DFT results

Calculations on a C atom (bonded to 3 H and C; C-C 1.51 Å) of intact adsorbed iPrOH on clean In2O3(111) (bixbyite, space group Ia-3) (θ = 0.56 nm⁻²) with PBEsol ΔSCF on r²SCAN+rVV10 geometries yield a BE(C 1s) relative to E_vac of the surface prior to adsorption (single-line experimental calibration) of 290.35 eV.
With r²SCAN with half a core hole, we obtain for an O atom (neighbours Ga at 1.75 Å (which has 3 O), In at 2.15 Å (5 O), In at 2.26 Å (7 O); 2.79 Å from the defect) at an O vacancy (charge +2; the missing O was bonded to 2 Ga; nearest metals Ga at 2.2 Å, Ga at 2.7 Å, Ga at 2.9 Å, In at 3.4 Å and In at 3.5 Å) in amorphous oxide of In and Ga in the atomic ratio 1:2 (1 eV broadening, energies calibrated against the measured ZnO peak) (remark: not checked against measurements; a learned potential made the glass) a σ_peak (O K-edge absorption, 1st of 5 peaks) of 0.94 Mb, an O K-edge XAS peak cross-section (peak 2 of 5) of 0.98 Mb, a peak absorption cross section σ_peak at the oxygen K edge (3rd peak out of 5) of 0.64 Mb, a σ_abs at the 4th of 5 O K-edge maxima of 0.81 Mb and a σ_abs at the 5th of 5 O K-edge maxima of 0.48 Mb.
Calculations on a substitutional Si impurity at the Ga site next to a vacancy on the Ga sublattice in GaP (gallium(III) phosphide) (charge +1, spin 3/2, about Cs symmetry, nucleus: Si with 4 P at 2.26 to 2.29 Å, part of the defect, 5.97 Å from the atom with the most spin) with PBEsol on HSE06 geometries (remark: the ground state is unsure; not a gapped ground state in this method; the isotropic part lacks core polarization) yield an isotropic hyperfine interaction with the ²⁹Si nucleus of -1.54 MHz and an anisotropic ²⁹Si hyperfine constant b (A∥ = a + 2b) of -0.40 MHz.
Calculations on gaseous MoCl5(thf)⁻ (triplet, anion of: pentachloro(tetrahydrofuran)molybdenum) with ωB97X-D3(BJ) yield a most positive spin population of an individual chlorine atom from Hirshfeld analysis of 0.10 and a Hirshfeld spin population on the tetrahydrofuran ligand of 0.03.
Calculations on adsorbed atomic H on the (111) surface of Co (space group Fm-3m) (unreconstructed, with the B step (close-packed, with a triangular microfacet), on the vicinal (332) surface with terraces 11.3 Å wide, one H per 7.3 Å of step, with H at the step, in an fcc hollow, bonded to 2 Co of the step's edge and 1 Co of the terrace) with GGA-PBEsol yield a z − z(unrelaxed step edge) of 0.94 Å, an in-plane offset Δx from the unrelaxed step edge in the step-down direction of -0.67 Å and a shortest hydrogen-cobalt distance of 1.72 Å.
With ωB97X-D3(BJ), we obtain for the post-reaction complex of the ligand exchange TaHF4 + AlH3 → TaH2F3 + AlH2F in the gas phase (total electron spin 0) a scissile Ta–F bond distance of 3.92 Å, a Ta–F Mayer BO (bond cleaved in the reaction) of 0.00, a scissile Al–H bond distance of 2.83 Å, an Al–H Mayer BO (bond cleaved in the reaction) of 0.00, a Ta-H bond distance (bond that forms during the reaction) of 1.75 Å and a Mayer bond order (MBO) of the Ta–H bond created during the reaction of 0.98.
Calculations on CH3C(CH)O(ads) → CH3C(C)O(ads) + H(ads) on the Pt(111) surface with RPBE//rev-vdW-DF2 yield a forward barrier Ea,fwd, referenced to the adsorbed reactant of 0.66 eV.
Calculations on an O atom (bonded to 1 Ga and 2 Zn; 3.15 Å from the defect) at an O vacancy (charge 0; the missing O was bonded to 3 Ga; nearest metals Ga at 1.6 Å, Ga at 1.7 Å, Ga at 2.4 Å, Zn at 3.0 Å and Zn at 3.4 Å) in amorphous oxide of Ga and Zn in the atomic ratio 1:1 with r²SCAN (remark: such values missed their lab check; a learned potential made the glass) yield a nuclear quadrupole coupling constant C_Q of ¹⁷O of 4.89 MHz and an electric field gradient asymmetry parameter of 0.43.
With r²SCAN+rVV10, we obtain for polar orthorhombic ZrO2 (space group 29) with a cation-site Ti fraction of 12.5% (epitaxially strained to the (111) plane of the polar phase at -2% biaxial strain, in its own lowest-energy orientation, single Zr28Ti4O64 SQS) a mean Bader net atomic charge on titanium of 2.35 e, a mean Bader net atomic charge on zirconium of 2.69 e and a mean Bader net atomic charge on oxygen of -1.32 e.
Calculations on CH2CH(ads) → CH2C(ads) + H(ads) on the Rh(100) surface with RPBE//rev-vdW-DF2 (remark: not checked against measurements) yield a reaction energy E_rxn, non-interacting separate adsorbates of -0.36 eV.
Calculations on polar Pca2₁ Hf0.5Zr0.5O2 with cation-site fractions of 3.12% Sc and 3.12% P (stress-free boundary conditions, one quasirandom Hf15Zr15ScPO64 simulation cell, whole-cell polarization switching that swaps polar and spacer layers) with GGA-PBEsol (remark: not checked against measurements) yield a ferroelectric switching barrier of 81.6 meV per formula unit, an energy of the switched state relative to the initial state, with the dopant sites unchanged of -4.5 meV per formula unit and a spontaneous polarization Ps (half the switched charge along c) of 48.5 μC cm⁻².
Calculations on an O atom (neighbours Zn at 1.94 Å (which has 4 O), Ga at 1.99 Å (4 O), In at 2.10 Å (4 O), Zn at 2.11 Å (5 O); 2.41 Å from the defect) at an O vacancy (charge +2; the missing O was bonded to 1 In, 1 Ga and 1 Zn; nearest metals Zn at 2.5 Å, In at 2.8 Å, Ga at 2.9 Å, Ga at 3.2 Å and Zn at 3.3 Å) in amorphous 1:2:1 indium-gallium-zinc oxide (1 eV broadening, energies calibrated against the measured ZnO peak) with r²SCAN with half a core hole (remark: such values missed their lab check; a learned potential made the glass) yield an O K-edge absorption threshold (taken at a cross-section of 0.25 Mb) of 531.86 eV, a normalized first moment of the O K-edge XAS spectrum over 528–548 eV of 538.94 eV, an O K-edge XAS peak position (1st of 2 peaks) of 535.4 eV and an O K-edge photoabsorption peak location (no. 2 of 2) of 542.6 eV.
Calculations on the reaction Co(CO)3(NO)* → Co(CO)2(NO)* + CO* on Si-terminated CoSi2(111) precovered with 5.4 Co per nm² (1.12 nm² cell) with harmonic transition-state theory on optB88-vdW//rev-vdW-DF2 (remark: the same calculation in rev-vdW-DF2 missed its lab check on clean surfaces' barriers; no saddle was found on the path; may be too fast, as any rise to the separated fragments isn't counted) yield a log10 of the reactive sticking coefficient at 300 °C of 0.0.
Calculations on an O atom (bonded to 4 Zn; 2.59 Å from the defect) at an O vacancy holding one H (charge +1; as H on metal; the missing O was bonded to 4 Zn; nearest metals Zn at 1.9 Å, Zn at 2.0 Å, Zn at 2.2 Å, Zn at 2.3 Å and Zn at 2.7 Å) in amorphous oxide of In and Zn in the atomic ratio 1:5 with r²SCAN (remark: not checked against measurements; a learned potential made the glass; without the cell's charged background, about 0.2 eV higher per unit of positive charge; with the core hole its sign may differ) yield an initial-state chemical shift of the O 1s binding energy from its mean in the defect-free film of 0.20 eV and an initial-state O 1s core-level binding energy shift relative to the same atom in the defect-free structure of 0.14 eV.
Calculations on an In atom (with a share of the trapped electrons; neighbours O at 2.15, 2.22 and 2.33 Å; nearest metal Zn at 3.01 Å; 2.03 Å from the defect) at an O vacancy with one H 4.0 Å away (charge -1; as H on metal; the missing O was bonded to 2 In and 1 Ga; the metals nearest to the vacant site are Zn at 1.7 Å, In at 2.0 Å, In at 2.5 Å, Zn at 3.0 Å and Ga at 3.5 Å) in a-InGaZnO4 (cooling rate 270 K/ps) with HSE06 on r²SCAN geometries (remark: such values missed their lab check, which had only other elements; a learned potential made the glass; it may ionize in a larger cell; metals trap two of the electrons, and in HSE06 such forms are almost never as stable as charge +1) yield a ¹¹⁵In quadrupolar coupling constant C_Q of 251 MHz and an electric field gradient asymmetry parameter of 0.75.
With HSE, we obtain for a substitutional B impurity at the Si site next to a substitutional S impurity at the C site in 4H-silicon carbide (4H polytype, charge 0, spin 1/2, on the hexagonal site of C and the hexagonal site of Si, about Cs symmetry, nucleus: C with 4 Si at 1.89 Å, 3.57 Å from the atom with the most spin, mean of 2 alike) (remark: the cell is far too small for this state; sensitive to the k-mesh) a ¹³C Fermi contact term a of 32.3 MHz, a ¹³C anisotropic hyperfine parameter b (A∥ = a + 2b) of -0.20 MHz, a spin density integrated over the atom's Voronoi cell of 0.006 electrons and a s-projected spin magnetization within the atom's PAW sphere of 0.004 electrons.
Calculations on C_{i} diffusion in W (tungsten) (space group Pm-3n, no. 223) with r²SCAN+rVV10 + harmonic transition-state theory on rescaled r²SCAN geometries and vibrations (remark: the same calculation in r2SCAN missed its lab check on diffusivities) yield a log10 diffusivity (m²/s, T = 100 °C) of -17.6, a log10 diffusivity (m²/s, T = 400 °C) of -12.7, a log10 diffusivity (m²/s, T = 800 °C) of -10.4, an activation energy for diffusion from the Arrhenius slope at 400 °C of 0.81 eV and a log₁₀ of the diffusivity prefactor in m²/s at 400 °C of -6.6.
With HISS, we obtain for an O vacancy near the interface of amorphous SiO2 on amorphous InGaZnO4 (model 2) (6.6 Å into the amorphous InGaZnO4 from interface 1) (remark: one site in one model; shallow levels aren't counted; the defect moves or rebonds away from this site; a lower structure may be missing) an equilibrium charge state over the entire bandgap of amorphous InGaZnO4 of 2 e.
Calculations on the reaction HfCp(NH)Cl3* → HfCpCl3* + NH* on Hf/N-terminated HfN(100) with harmonic transition-state theory on optB88-vdW//rev-vdW-DF2 (remark: the same calculation in rev-vdW-DF2 missed its lab check on barriers) yield a log10 k_fwd (s⁻¹) at 200 °C of -9.2, a log10 k_fwd (s⁻¹) at 300 °C of -5.4, a log10 k_fwd (s⁻¹) at 400 °C of -2.8 and a log10 of the reverse rate constant in s⁻¹ at 300 °C, per site at unit coverages of 6.5.
With DD-PBE0 on HSE06 geometries, we obtain for a substitutional Cr impurity at the Sn site in rutile stannic oxide (charge +1, spin 1/2, about D2h symmetry, nucleus: Cr with 6 O at 1.89 to 1.90 Å, part of the defect and with the most spin) (remark: not checked against measurements; the ground state is unsure) a ⁵³Cr quadrupole coupling constant of -33.2 MHz.
With GGA-PBEsol, we obtain for a one-layer AlInSe2Te sheet isostructural with α-In2Se3, atomic layers Se-Al-Te-In-Se counted from the bottom (polar form = the one with the fourfold metal at the bottom, this one polar too but AbBaC-stacked, with the cell kept at the polar form's) (remark: not checked against measurements; rough, as the gap is nearly or fully closed; the gap closes away from the polar form, so it's sensitive to the k-mesh; the polar form is unstable) a total-energy difference E − E(polar) of -14.72 meV per 5-atom cell.
With TASK, we obtain for nitrogen vacancy near the interface of silicon (001) with Si4O5N2 (d = 3.0 Å from interface 2 into a-Si4O5N2, local coordination 3 × Si) (remark: one site in one model; the defect moves or rebonds away from this site; its rebonding leaves an atom further out short of a bond; the same calculation in HSE06 missed its lab check) an Et − Ev (+1/0), Si of 0.07 eV and an Et − Ev (0/-1), Si of 0.38 eV.
With PBEsol ΔSCF on r²SCAN+rVV10 geometries, we obtain for an F atom (in C5HF6O2; bonded to C, and to Hf of the surface) of reacted hexafluoroacetylacetone (enol) (split into C5HF6O2 (on Hf) and H (on O)) on fluorinated (001) surface of monoclinic HfO2 with a bridging F coverage of 7.6 nm⁻² (θ = 0.95 nm⁻²) (remark: its lab check passed, but had no case like this; one of several forms of this termination; the surface is metastable, as it has a lower form; other products may be lower) a BE(F 1s) relative to E_vac of the surface prior to adsorption (single-line experimental calibration) of 693.92 eV.
Calculations on defective SrTiO3 in the perovskite structure with 1 O vacancy and 2 Sr-site Na per 8 f.u. (space group P1, fully optimized lattice, most stable atomic arrangement found) with r²SCAN+rVV10 (remark: not checked against measurements; its symmetry isn't settled) yield a mean Sr–X distance (X = bonded atom) of 2.704 Å, a shortest Sr–X bond (X = any bonded atom) of 2.565 Å, an effective coordination number (ECoN) of Sr of 10.9, a maximum deviation of strontium from its ideal crystallographic position of 0.13 Å, a mean Na–X distance (X = bonded atom) of 2.728 Å and a shortest Na–X bond (X = any bonded atom) of 2.543 Å.